Computed values

HSE06 run on Fe2O(PO4) (space group C2/c) finished: calculated smallest valence-to-conduction band separation at the same k-point = 0.97 eV, density ρ = 4.13 g/cm³, energy relative to competing phases = -6 meV/atom [experiment: Fe2O(PO4) (Pnma): density 4.18 g/cm³ (single crystal, direct density measurement)]
r²SCAN run on SrNbWO6 (space group Pnma) finished: V/N = 13.4 Å³/atom
r²SCAN+rVV10 run on Hg2PoTe (100) surface (space group Cmmm) finished: workfunction = 4.77 eV
r²SCAN+rVV10 run on Co2Sb2Se5 (space group Pmn21) finished: calculated E_g = 0.00 eV
r²SCAN run on Ca3HfO5 (space group P-1) finished: E_f = -3.42 eV atom⁻¹
r²SCAN run on Hf2VAu (space group P4/nmm) finished: E_f = -0.30 eV atom⁻¹
r²SCAN+U+rVV10 run on CuCrF8 (space group P-1) finished: incompressibility = 26 GPa
r²SCAN run on TiMoAl6 (space group Cmmm) finished: E_f = -0.41 eV atom⁻¹
r²SCAN run on Sc4Si (space group C2/c) finished: magnetization M = 0.00 μ_B/atom
r²SCAN run on Ta3Ru5 (space group Cmmm) finished: G = 119 GPa, E-modulus = 313 GPa
r²SCAN run on SrCuZnF7 (space group P21) finished: largest site-resolved magnetic moment = 1.19 μ_B, magnetisation μ_0M = 0.00 T, E(lowest non-FM order) − E(FM) = -21 meV per magnetic atom
r²SCAN run on CdCN2 (space group R-3m), (11-20) surface finished: surface energy per unit area = 0.57 J/m²
r²SCAN run on Ag2ReCl6 (space group P-31m) finished: G = 8 GPa, E-modulus = 22 GPa
DD-RSH-CAM with spin-orbit coupling run on BaW2O7 (space group C2/c) finished: calculated DD-RSH-CAM minimum direct gap minus fundamental gap = 0.08 eV
r²SCAN+rVV10 run on GaCrGeS5 (space group P-1) finished: largest site-resolved magnetic moment = 2.75 μ_B, magnetisation μ_0M = 0.00 T, E(lowest non-FM order) − E(FM) = -2 meV per magnetic atom
r²SCAN run on Ba2Y2S5 (space group Pbam) finished: E_f = -2.41 eV atom⁻¹